First-principles data

Formula, Symmetry, Method, E_form [eV atom⁻¹]
Ru₃Pt, "R3̄m, No. 166", r²SCAN, 0.01